Simulation summary

bilayer of α-In2Se3 (fourfold side down) midway between AbBcA BaAcB and AbBcA CbBaC stacking, atomic planes listed from the bottom, A/B/C for anions and a/b/c for cations by HSE06-D3(BJ) on r²SCAN+rVV10 geometries (remark: not checked against measurements; a layer's own planes slip at some shifts, so it may keep its form only by symmetry; sensitive to the layer spacing, which this method didn't relax) → energy relative to AbBcA BaAcB stacking 31.46 meV per unit cell